DFT results

| formula | symmetry | method | result |
|---|---|---|---|
| MgPdTe | C2, monoclinic | r2SCAN | field gradient Vzz (Te) -9.60 ×10²¹ V/m²; field gradient's asymmetry (Te) 0.55 |
| Y2Cu3Al5 | Ibam | r2SCAN | field gradient Vzz (Y) 3.85 ×10²¹ V/m²; field gradient's asymmetry (Y) 0.08 |
| CuGaO4Pd | Imma, orthorhombic | r2SCAN+U | field gradient Vzz (Cu) -1.34 ×10²¹ V/m²; field gradient's asymmetry (Cu) 0.29; quadrupole coupling size (Cu) 7.12 MHz; highest NQR line (Cu) 3.61 MHz; field gradient Vzz (Ga) -3.33 ×10²¹ V/m²; field gradient's asymmetry (Ga) 0.85 |
| Mn2ZnGa2 | C2/m | r2SCAN | field gradient Vzz (Mn) -1.22 ×10²¹ V/m²; field gradient's asymmetry (Mn) 0.29; quadrupole coupling size (Mn) 9.75 MHz; highest NQR line (Mn) 2.88 MHz; field gradient Vzz (Zn) -8.16 ×10²¹ V/m²; field gradient's asymmetry (Zn) 0.23 |
| ErScO2Se | P21/m | r2SCAN | field gradient Vzz (Sc) 4.05 ×10²¹ V/m²; field gradient's asymmetry (Sc) 0.57; quadrupole coupling size (Sc) 21.5 MHz; highest NQR line (Sc) 4.46 MHz; field gradient Vzz (Se) 4.22 ×10²¹ V/m²; field gradient's asymmetry (Se) 0.67 |
| SnZn5Zr6 | Immm, orthorhombic | r2SCAN | field gradient Vzz (Sn) -10.9 ×10²¹ V/m²; field gradient's asymmetry (Sn) 0.21 |
| AlBa2Ga2 | C2/m, monoclinic | r2SCAN | field gradient Vzz (Al) -0.90 ×10²¹ V/m²; field gradient's asymmetry (Al) 0.65; quadrupole coupling size (Al) 3.21 MHz; highest NQR line (Al) 0.899 MHz |
| C14 Laves phase MgZn2 | - | r2SCAN | field gradient Vzz (Mg) 0.30 ×10²¹ V/m²; field gradient's asymmetry (Mg) 0.00; quadrupole coupling size (Mg) 1.43 MHz; highest NQR line (Mg) 0.428 MHz |
| C6H4O2NBr | P-1, triclinic | r2SCAN+rVV10 | field gradient Vzz (N) -2.50 ×10²¹ V/m²; field gradient's asymmetry (N) 0.06; quadrupole coupling size (N) 1.24 MHz; highest NQR line (N) 0.947 MHz; field gradient Vzz (Br) 74.9 ×10²¹ V/m²; field gradient's asymmetry (Br) 0.15 |
| InZnZr6 | P4/mmm, tetragonal | r2SCAN | field gradient Vzz (Zn) -0.25 ×10²¹ V/m²; field gradient's asymmetry (Zn) 0.00; quadrupole coupling size (Zn) 0.730 MHz; highest NQR line (Zn) 0.219 MHz; field gradient Vzz (In) 0.59 ×10²¹ V/m²; field gradient's asymmetry (In) 0.00 |
| TlGaSe2 | I4/mcm | r2SCAN+rVV10 | field gradient Vzz (Tl) 1.17 ×10²¹ V/m²; field gradient's asymmetry (Tl) 0.00; field gradient Vzz (Ga) -1.91 ×10²¹ V/m²; field gradient's asymmetry (Ga) 0.00; quadrupole coupling size (Ga) 7.91 MHz; highest NQR line (Ga) 3.96 MHz |
| PPtRh | Pcca, orthorhombic | r2SCAN | field gradient Vzz (Rh) -1.32 ×10²¹ V/m²; field gradient's asymmetry (Rh) 0.36; field gradient Vzz (P) -1.48 ×10²¹ V/m²; field gradient's asymmetry (P) 0.24 |